Within HSE06 ΔSCF on r2SCAN geometries, an In atom (with a share of the trapped electrons; neighbours O at 2.10, 2.32, 2.35, 2.39 and 2.47 Å; nearest metal Zn at 2.72 Å; 2.86 Å from the defect) at interstitial H (charge -1; as a hydroxyl; nearest metals Zn at 2.6 Å, In at 2.7 Å, Ga at 2.8 Å, In at 2.9 Å and In at 2.9 Å) in non-crystalline In–Ga–Zn oxide with [In]:[Ga]:[Zn] = 5:1:6 (remark: not checked against measurements; a learned potential made the glass; it may ionize in a larger cell; metals trap two of the electrons, and in HSE06 such forms are almost never as stable as charge +1; without the cell's charged background, about 0.2 eV higher per unit of positive charge) is found to have an In 3d core-level binding energy shift relative to the In average in the defect-free film of -0.67 eV.
α-quartz SiO2(10-10) with 7.6 vicinal silanols per nm², after adsorbing 3.1 HF per nm² (1.31 nm² cell) was studied in r2SCAN+rVV10, where its average Bader charge before modification on lifted surface O bonded to 1 added H equals -1.47 e and its ⟨q_Bader⟩ after modification, lifted surface O bonded to 1 added H equals -1.22 e.
A Ga atom (bonded to 5 O; 3.57 Å from the defect) at two interstitial H from a split H2 (charge 0; as one H on metal and a hydroxyl; the metals nearest to either H are Ga at 1.6 Å, Ga at 2.4 Å, Ga at 2.5 Å, Zn at 2.8 Å and Ga at 3.0 Å) in gallium zinc oxide (amorphous, 5 Ga per 1 Zn) was studied in HSE06 on r2SCAN geometries (remark: such values missed their lab check; a learned potential made the glass; the sign means little, as η is near 1), where its ⁷¹Ga quadrupole coupling constant (C_Q) equals 14.2 MHz.
The (100) surface of GeO2 [P42/mnm] (rutile-type structure, 17.7 Å slab, relaxed in the 1×1 cell, cut between atomic planes 0.50 Å apart, with O outermost on both sides, for the Ge atom 0.97 Å below the outermost atom) was studied in DFT-r2SCAN, where its outward displacement from the ideal bulk position equals -0.01 angstrom, its lateral atomic relaxation from the bulk-truncated position equals 0.08 angstrom, its QTAIM atomic charge equals 2.45 e and its closest Ge-O contact equals 1.814 angstrom.
Within ωB97M-V/C-PCM//B3LYP-D4, the breaking of the Al-N bond in a cluster model of AlN, Al(OH)F(H2O)-NHAl(OH)2(H2O), on reaction with OH⁻ in the aqueous phase (3 further explicit waters, etchant at 1 mol/L, hydrolysis) (remark: this method missed its lab check; the metal has fewer neighbors than in many solids, so may react far more easily than its film; the metal may hold too few waters; ωB97M-V's barriers on metals are below measured ones; forms with a further bridge, which can be much lower, were left out) is found to have a maximum Gibbs energy rise from the reactants or any minimum to a later transition state at 25 °C of 35.0 kJ mol⁻¹ and a decadic logarithm of the Eyring–Polanyi rate per bond in s⁻¹ at 25 °C with etchant at 1 mol dm⁻³ of 6.7.
ZnS [F-43m] (in tension along [110], other stresses relaxed) was studied in DFT-PBEsol, where its true tensile stress at 15% strain equals 10.2 GPa, its true tensile stress at 17.5% strain equals 10.9 GPa, its true tensile stress at 20% strain equals 11.4 GPa, its true tensile stress at 22.5% strain equals 11.7 GPa, its true tensile stress at 25% strain equals 11.8 GPa and its true tensile stress at 27.5% strain equals 11.7 GPa.
the gas-phase proton-transfer reaction WH3Cl3 + H2 → WH4Cl2 + HCl was studied in transition-state theory with Eckart tunneling on r2SCAN-D4//ωB97X-D3(BJ) (remark: the same calculation in ωB97M-V missed its lab check on rates; a lower saddle may exist), where its log10 k_HPL at 100 °C (k in cm³/molecule/s) equals -28.4, its log10 k_HPL at 200 °C (k in cm³/molecule/s) equals -24.9, its log10 k_HPL at 300 °C (k in cm³/molecule/s) equals -22.5 and its log10 k_HPL at 400 °C (k in cm³/molecule/s) equals -20.9.
Within DFT-HSE06, a vacancy–niobium defect pair (VO–NbHf) in monoclinic hafnia (charge -1, spin 1, on the O site with 4 Hf at a mean 2.20 Å, about C1 symmetry, nucleus: O with 2 Hf at 2.00 to 2.07 Å and 1 Nb at 2.14 Å, 2.14 Å from the atom with the most spin) is found to have a ¹⁷O principal hyperfine coupling constant (smallest in magnitude) of -1.47 MHz, a ¹⁷O principal hyperfine coupling constant (middle by magnitude) of 3.01 MHz, a largest-magnitude principal value of the ¹⁷O hyperfine tensor of 5.55 MHz and a core-polarization contribution to the ¹⁷O isotropic hyperfine coupling constant of 1.54 MHz.
Within DFT-r2SCAN, O at a vacancy of Cu near Cu on Al's site in trigonal Al3 Cu2 [P-3m1, no. 164] (replacing one 2d Al atom) (remark: not checked against measurements) is found to have a formation energy relative to that of interstitial O next to a vacancy of Al, vacancy on the 2d Al site of -1.29 eV.
Within PW6B95-D3(BJ)//ωB97X-D3(BJ), the initial complex of In(CH3)2F with Al(CH3)3 on the gas-phase ligand-exchange pathway to In(CH3)3 + Al(CH3)2F (singlet) (remark: not checked against measurements) is found to have a relative enthalpy at 298 K (vs. separated reactants) of -37.0 kJ mol⁻¹.
one Cs atom on a free-standing 1H-WSe2 sheet with an O impurity on one Se site of the upper surface was studied in RPBE on r2SCAN+rVV10 geometries (remark: not checked against measurements), where its penetration barrier from above, relative to the landing site equals 11.10 eV and its Ea for penetration of the sheet from below, from the landing site equals 10.69 eV.
Within HISS, a vacancy–hafnium defect pair (VN–HfAl) in wurtzite aluminum nitride [P63mc, no. 186] (net spin 1 μB at charge +3 and 0 μB at charge +2) (remark: the pair isn't bound at some charges; such values missed their lab check) is found to have an E_rel (q = +3, from the q = +2 geometry) of 1.12 eV, a SHR in charge state +3, from the geometry of charge state +2 of 31, an energy of the effective phonon mode at charge +3, 1D configuration coordinate for the +3/+2 transition of 31 meV, an E_rel (q = +2, from the q = +3 geometry) of 1.12 eV, a SHR in charge state +2, from the geometry of charge state +3 of 29 and an energy of the effective phonon mode at charge +2, 1D configuration coordinate for the +3/+2 transition of 34 meV.
Within r2SCAN+rVV10, a C atom (bonded to 3 H and C; one of 4 alike) of intact adsorbed Hf(NEtMe)4 on am-InGaZnO4 with a surface OH concentration of 6.9 per nm² (coverage 0.43 per nm²) (remark: one small patch, and a learned potential made the glass; the surface is metastable, as it has a lower form; at best metastable, as a reacted form is lower) is found to have an interatomic distance between bonded C and H atoms of 1.09 angstrom, a C–C bond length of 1.53 angstrom and a height above the topmost non-hydrogen atom of the adsorbate-free surface of 5.0 angstrom.
Within PBEsol on rescaled r2SCAN geometries, cleavage through a sheet of F on Si sites in the (001) plane of MoSi2 [I4/mmm] (C11b structure, 2.44 F per nm² or 1 per 4 primitive cells of the plane, neutral cell, cut between atomic planes 1.33 Å apart, with Si outermost on both sides) (remark: not checked against measurements; may be of another magnetic state) is found to have a change in relaxed work of separation per F atom (bulk-to-surface segregation energy, negative if embrittling) of -3.14 eV, a relaxed (W_sep − W_sep,pure)/W_sep,pure of -23.4 % and a relaxed work of separation W_sep (both surfaces combined) of 4.04 J m⁻².
the reaction CoCp(CO)2* → Co(cyclo[CCHCHCHCH])(CO)2* + H* on Si-terminated CoSi2(111) precovered with 2.0 (Cp) per nm² (1.49 nm² cell) was studied in rev-vdW-DF2 (remark: the layer rearranges into a higher form than its reference, and a lower one may exist; the search may have missed a lower arrangement of the layer), where its length of the breaking C-H bond in the transition state equals 1.41 angstrom, its ν_imag of the transition state (magnitude, slab frozen) equals 496 1/cm, its transition-state net Bader charge of the adsorbate equals -0.63 e and its E_ZPE(TS) − E_ZPE(IS) equals -0.16 eV.
An O atom (bonded to 2 In and 1 Ga; 3.19 Å from the defect) at interstitial H (charge -1; as H on metal; nearest metals Ga at 1.6 Å, In at 2.0 Å, Ga at 2.7 Å, In at 2.7 Å and Ga at 3.3 Å) in indium gallium oxide (amorphous, 1 In per 1 Ga) was studied in DFT-r2SCAN (remark: such values missed their lab check; a learned potential made the glass; usually not the lowest form at this charge), where its ¹⁷O quadrupole coupling constant (C_Q) equals 5.15 MHz and its EFG asymmetry parameter η equals 0.61.